We ran DFT-PBEsol on trigonal YScSb2 (P-3m1) and found that its lowest q = 0 optical phonon frequency ν_opt (minus sign if imaginary) is 107.9 cm-1. We ran rVV10 on trigonal PbZnSeTe (P3m1) and found that its lowest q = 0 optical phonon frequency ν_opt (minus sign if imaginary) is 15.99 cm-1. We ran Stillinger-Weber (force field) on monoclinic Zn5S2SeTe2 (Cm) and found that its lowest q = 0 optical phonon frequency ν_opt (minus sign if imaginary) is 74.99 cm-1. We ran DFT-PBEsol on cubic TaW2Mo (Fm-3m) and found that its lowest q = 0 optical phonon frequency ν_opt (minus sign if imaginary) is 170.7 cm-1. We ran PET-MAD-S 1.6 (machine-learned potential) on cubic Fr2Se (Fm-3m) and found that its lowest q = 0 optical phonon frequency ν_opt (minus sign if imaginary) is 48.04 cm-1. We ran PET-OMAD-S+D3(BJ) (machine-learned potential) on ZnAlAsS (R3m) and found that its lowest q = 0 optical phonon frequency ν_opt (minus sign if imaginary) is 63.18 cm-1. We ran MACE-MPA-0 (machine-learned potential) on MoZnInF6 (P312) and found that its lowest q = 0 optical phonon frequency ν_opt (minus sign if imaginary) is 59.83 cm-1. When La2YSc (R3m) is calculated with DFT-PBEsol, the lowest q = 0 optical phonon frequency ν_opt (minus sign if imaginary) is 40.46 cm-1. When monoclinic Pt3Cu7 (C2/m) is calculated with PET-OMat-S (machine-learned potential), the lowest q = 0 optical phonon frequency ν_opt (minus sign if imaginary) is 64.58 cm-1. We ran PET-OMAD-S (machine-learned potential) on rhombohedral Sc4Ru2PdGa (R-3m) and found that its lowest q = 0 optical phonon frequency ν_opt (minus sign if imaginary) is 87.61 cm-1. We ran DFT-PBEsol on MgHg4Se5 (I-4m2) and found that its lowest q = 0 optical phonon frequency ν_opt (minus sign if imaginary) is 19.54 cm-1. When Sc6Ru5Co (Immm) is calculated with MACE-MPA-0 (machine-learned potential), the lowest q = 0 optical phonon frequency ν_opt (minus sign if imaginary) is 108.3 cm-1. When trigonal V2W (P-3m1) is calculated with SevenNet-l3i5 (machine-learned potential), the lowest q = 0 optical phonon frequency ν_opt (minus sign if imaginary) is 100.5 cm-1. When trigonal CeTi2O6 (P-31m) is calculated with MACE-MPA-0 (machine-learned potential), the lowest q = 0 optical phonon frequency ν_opt (minus sign if imaginary) is 41.96 cm-1. We ran PET-MAD-S 1.6+D3(BJ) (machine-learned potential) on cubic Fr2NaAsBr6 (Fm-3m) and found that its lowest q = 0 optical phonon frequency ν_opt (minus sign if imaginary) is 20.99 cm-1. When tetragonal TlCuS (P4/nmm) is calculated with DFT (LDA), the lowest q = 0 optical phonon frequency ν_opt (minus sign if imaginary) is 36.06 cm-1. We ran SevenNet-0 (machine-learned potential) on orthorhombic Zn2GaNO2 (Cmc21) and found that its lowest q = 0 optical phonon frequency ν_opt (minus sign if imaginary) is 102.6 cm-1. We ran DFT-PBEsol on tetragonal Ta3Mo2Fe (P4/mmm) and found that its lowest q = 0 optical phonon frequency ν_opt (minus sign if imaginary) is 70.67 cm-1. When hexagonal Y6FeSn2 (P-62m) is calculated with DFT-PBEsol, the lowest q = 0 optical phonon frequency ν_opt (minus sign if imaginary) is 82.79 cm-1. We ran DFT-PBEsol on In2Al3Sb5 (Imm2) and found that its lowest q = 0 optical phonon frequency ν_opt (minus sign if imaginary) is 36.00 cm-1. When trigonal SrZnBiH (P3m1) is calculated with DFT-PBEsol, the lowest q = 0 optical phonon frequency ν_opt (minus sign if imaginary) is 98.61 cm-1. When monoclinic SrWGaO5 (C2/c) is calculated with PET-MAD-S 1.6 (machine-learned potential), the lowest q = 0 optical phonon frequency ν_opt (minus sign if imaginary) is 77.59 cm-1. When hexagonal Zr4ZnInC2 (P-6m2) is calculated with PET-OMat-S (machine-learned potential), the lowest q = 0 optical phonon frequency ν_opt (minus sign if imaginary) is 48.17 cm-1. When orthorhombic Cu2GeSSe2 (Cmc21) is calculated with DFT-PBEsol, the lowest q = 0 optical phonon frequency ν_opt (minus sign if imaginary) is 50.19 cm-1. When rhombohedral Sc4IrCo2 (R-3m) is calculated with PET-OMat-S (machine-learned potential), the lowest q = 0 optical phonon frequency ν_opt (minus sign if imaginary) is 117.4 cm-1. When orthorhombic Ta5Au (Cmmm) is calculated with DFT-PBEsol, the lowest q = 0 optical phonon frequency ν_opt (minus sign if imaginary) is 78.62 cm-1. When Fe2Co2Pd (I4/mmm) is calculated with DFT-PBEsol, the lowest q = 0 optical phonon frequency ν_opt (minus sign if imaginary) is 132.6 cm-1. We ran EAM (force field) on tetragonal PtNi4Cu4 (I4/mmm) and found that its lowest q = 0 optical phonon frequency ν_opt (minus sign if imaginary) is 120.2 cm-1. We ran DFT-PBEsol on monoclinic Rb2Na3Br5 (C2/m) and found that its lowest q = 0 optical phonon frequency ν_opt (minus sign if imaginary) is 41.26 cm-1. We ran DFT-PBEsol on tetragonal MnAg3S4 (I-42m) and found that its lowest q = 0 optical phonon frequency ν_opt (minus sign if imaginary) is 27.86 cm-1. When trigonal Pd2AgSn2 (P-3m1) is calculated with DFT-PBEsol, the lowest q = 0 optical phonon frequency ν_opt (minus sign if imaginary) is 82.60 cm-1. We ran DFT-PBEsol on Pt5In2 (Cccm) and found that its lowest q = 0 optical phonon frequency ν_opt (minus sign if imaginary) is 32.65 cm-1.